compound  space group  case  method  remark  result  experiment
AgCuF₆  P312, no. 149  [11̄00], [0001] shear strain component = +3.6%  DFT (PBEsol)  -  reflectance (589 nm) 55.07 %; real refractive index (589 nm) 1.412; Im(ñ) at 589 nm 2.598; real refractive index (193 nm) 0.926; Im(ñ) at 193 nm 0.140  -
HfTa4C3N  Cm  +1% uniaxial strain along [100]  DFT (PBEsol)  -  reflectance (589 nm) 58.71 %; real refractive index (589 nm) 3.255; real refractive index (193 nm) 2.219  -
UNi4Zn  F-43m  +2.4% biaxial strain in the (001) plane  r2SCAN meta-GGA  -  reflectance (589 nm) 60.16 %; real refractive index (589 nm) 3.766; Im(ñ) at 589 nm 3.885; real refractive index (193 nm) 1.355; Im(ñ) at 193 nm 2.455  -
InGa3AsSb3  P3m1  -  r2SCAN meta-GGA  -  reflectance (589 nm) 39.66 %; real refractive index (589 nm) 4.274; Im(ñ) at 589 nm 0.721; real refractive index (193 nm) 0.967; Im(ñ) at 193 nm 2.379  -
Pb₇Si₂C₃  P3m1, no. 156  -  LAK  -  reflectance (589 nm) 54.08 %; real refractive index (589 nm) 2.219; Im(ñ) at 589 nm 2.994; real refractive index (193 nm) 1.283; Im(ñ) at 193 nm 1.717  -
ordered In₂P₀.₅Sb₀.₅Bi  I4̄, no. 82  -  DFT (PBEsol)  -  reflectance (589 nm) 41.50 %; real refractive index (589 nm) 3.532; Im(ñ) at 589 nm 1.901; real refractive index (193 nm) 0.723; Im(ñ) at 193 nm 1.996  -
Ba₃MoSe₆  C2/m, no. 12  -  DFT (PBEsol)  -  reflectance (589 nm) 22.50 %; Im(ñ) at 589 nm 1.129; real refractive index (193 nm) 1.697; Im(ñ) at 193 nm 1.719  -
NbRu₃  I4/mmm, no. 139  lattice fixed to that of NbAl₃  r2SCAN meta-GGA  -  reflectance (589 nm) 71.52 %; real refractive index (589 nm) 3.358; Im(ñ) at 589 nm 5.307; real refractive index (193 nm) 0.769; Im(ñ) at 193 nm 2.564  -
Rh₃Tl₄  R3̄m, no. 166  -  DFT-LDA  -  reflectance (589 nm) 51.12 %; real refractive index (589 nm) 2.983; Im(ñ) at 589 nm 2.923; real refractive index (193 nm) 1.219; Im(ñ) at 193 nm 1.859  -
Ba₂Cu₆In  P3̄m1, no. 164  lattice fixed to that of Ba₂Ag₆In  r2SCAN meta-GGA  -  reflectance (589 nm) 59.67 %; real refractive index (589 nm) 1.950; Im(ñ) at 589 nm 3.262; real refractive index (193 nm) 0.762; Im(ñ) at 193 nm 1.289  -
Mo2IrCo5  Amm2  +0.75% shear strain between [010] and [100]  r2SCAN meta-GGA  -  reflectance (589 nm) 67.80 %; real refractive index (589 nm) 5.644; Im(ñ) at 589 nm 5.096; real refractive index (193 nm) 0.958; Im(ñ) at 193 nm 2.421  -
YHf₄Mn₅  P4/mmm, no. 123  -  r2SCAN meta-GGA  -  reflectance (589 nm) 47.50 %; real refractive index (589 nm) 3.006; Im(ñ) at 589 nm 2.618; real refractive index (193 nm) 1.359; Im(ñ) at 193 nm 2.422  -
TaRh  Pm3̄m, no. 221  -  LAK  -  reflectance (589 nm) 27.26 %; real refractive index (589 nm) 1.514; Im(ñ) at 589 nm 1.416; real refractive index (193 nm) 1.356; Im(ñ) at 193 nm 3.049  -
Ru₂PO₅  I4₁/amd, no. 141  -  r2SCAN meta-GGA  doubtful  reflectance (589 nm) 23.67 %; real refractive index (589 nm) 2.702  -
Mg₄CuGa  I422, no. 97  pressure: 8 GPa  DFT-LDA  -  reflectance (589 nm) 79.71 %; real refractive index (589 nm) 1.753; Im(ñ) at 589 nm 5.195; real refractive index (193 nm) 0.388; Im(ñ) at 193 nm 1.738  -
ordered Hf₀.₅Ti₁.₅Si₀.₂₅Ge₀.₇₅  C2, no. 5  -  r2SCAN meta-GGA  -  reflectance (589 nm) 52.97 %; real refractive index (589 nm) 3.320; Im(ñ) at 589 nm 3.094; real refractive index (193 nm) 1.728; Im(ñ) at 193 nm 2.483  -
Ta₂C  Pnma, no. 62  -  r2SCAN meta-GGA  -  reflectance (589 nm) 51.68 %; real refractive index (589 nm) 3.718; Im(ñ) at 589 nm 2.919; real refractive index (193 nm) 2.104; Im(ñ) at 193 nm 2.249  -
Cu₆SnO₈  Fm3̄m, no. 225  pressure: 3 GPa  DFT (PBEsol)  -  reflectance (589 nm) 26.62 %; real refractive index (589 nm) 2.721; Im(ñ) at 589 nm 0.993; real refractive index (193 nm) 1.390; Im(ñ) at 193 nm 1.094  -
CaYSe₂  R3̄m, no. 166  +4.5% (0001) biaxial strain  r2SCAN meta-GGA  -  reflectance (589 nm) 7.319 %; real refractive index (589 nm) 1.305; Im(ñ) at 589 nm 0.565; real refractive index (193 nm) 2.329; Im(ñ) at 193 nm 1.934  -
Ti₄PbSn  P6̄m2, no. 187  -  r2SCAN meta-GGA  -  reflectance (589 nm) 52.50 %; real refractive index (589 nm) 3.300; Im(ñ) at 589 nm 3.050; Im(ñ) at 193 nm 2.900  -
ZnCdSbN₃  Cm, no. 8  -  DFT (PBEsol)  -  reflectance (589 nm) 23.31 %; Im(ñ) at 589 nm 0.656; real refractive index (193 nm) 2.232  -
Pt5Ru  Cmmm  -  r2SCAN meta-GGA  -  reflectance (589 nm) 75.75 %; real refractive index (589 nm) 2.386; real refractive index (193 nm) 1.103; Im(ñ) at 193 nm 1.507  -
MgTiCdGa  Pmmm, no. 47  -1.5% (010) biaxial strain  vdW-DF2  -  reflectance (589 nm) 51.87 %; real refractive index (589 nm) 3.872; Im(ñ) at 589 nm 2.906; real refractive index (193 nm) 0.401; Im(ñ) at 193 nm 2.159  -
Pb2MgSnS4  Pmm2  on the lattice of Pb2CdSnS4  DFT (PBEsol)  -  reflectance (589 nm) 45.63 %; real refractive index (589 nm) 4.455; Im(ñ) at 589 nm 1.738; real refractive index (193 nm) 1.304; Im(ñ) at 193 nm 1.819  -
beta-PbO₂  P4₂/mnm, no. 136  +2% (001) biaxial strain  DFT (PBEsol)  -  reflectance (589 nm) 22.06 %; real refractive index (589 nm) 2.542; Im(ñ) at 589 nm 0.707; real refractive index (193 nm) 2.064; Im(ñ) at 193 nm 0.810  unstrained PbO2 (P42/mnm): refractive index 2.3 (at 589 nm)
Au₆InSn  Cmmm, no. 65  [100], [010] shear strain component = +1.5%  rSCAN  -  reflectance (589 nm) 74.13 %; real refractive index (589 nm) 1.702; Im(ñ) at 589 nm 4.361; real refractive index (193 nm) 1.182; Im(ñ) at 193 nm 1.760  -
NbPdNi₂Si₄  Pm, no. 6  -  DFT (PBEsol)  -  reflectance (589 nm) 50.36 %; real refractive index (589 nm) 3.463; Im(ñ) at 589 nm 2.826; real refractive index (193 nm) 1.975; Im(ñ) at 193 nm 2.635  -
MnAu₅  Pmmn, no. 59  moments aligned ferromagnetically  SCAN  -  reflectance (589 nm) 54.79 %; real refractive index (589 nm) 1.631; Im(ñ) at 589 nm 2.740; real refractive index (193 nm) 1.486; Im(ñ) at 193 nm 1.483  -
MgO  P3m1, no. 156  lattice fixed to that of ZnO  HSE06+BSE  -  reflectance (589 nm) 7.861 %; real refractive index (589 nm) 1.779  unstrained MgO (Fm-3m): refractive index 1.74 (at 589 nm)
PdNi₂Ag₂In  P3m1, no. 156  -  DFT (PBEsol)  -  reflectance (589 nm) 60.48 %; real refractive index (589 nm) 2.448; Im(ñ) at 589 nm 3.590; real refractive index (193 nm) 1.341; Im(ñ) at 193 nm 1.610  -
rock-salt InTe  -  uniaxial [110] strain of -1%  r2SCAN meta-GGA  -  reflectance (589 nm) 43.41 %; real refractive index (589 nm) 4.307; Im(ñ) at 589 nm 1.508; real refractive index (193 nm) 1.224; Im(ñ) at 193 nm 1.422  -
ordered Mg₀.₅Hg₀.₂₅Cd₀.₂₅Te  P3m1, no. 156  lattice fixed to that of Mg₂HgZnTe₄  M08-SO  -  reflectance (589 nm) 17.39 %; real refractive index (589 nm) 2.430; Im(ñ) at 589 nm 0.000; real refractive index (193 nm) 2.759; Im(ñ) at 193 nm 1.239  -